Simulation summary

Within r2SCAN meta-GGA, tetragonal Mn₂Ga₃Si₂ [I4/mmm, tetragonal] is found to have a volume per atom of 13.7 Å³ per atom.

Within r2SCAN meta-GGA, orthorhombic NaSbN₂ [Pna2₁, orthorhombic] is found to have a volume per atom of 15.6 Å³ per atom.